Calculated properties

Compound, Space group, Case, Method, Remark, Result
2H-NbS2, P63/mmc, "Ni substituting for Nb, 1 in 8", r²SCAN+D3(BJ), "doubtful: the cells may differ in a second way, such as a distortion that only some of them made, so their differences needn't come from the stated change", electronic density of states near the Fermi level (within about 0.4 eV) 0.510 states/eV per atom
SrRhF₆, "R-3m, #166", "neutral interstitial hydrogen, 24-atom cell", DFT (r2SCAN), "doubtful: the cells may differ in a second way, such as a distortion that only some of them made, so their differences needn't come from the stated change", electronic density of states near the Fermi level (within about 0.4 eV) 0.322 states/eV per atom; spin polarization near E_F -57.83 %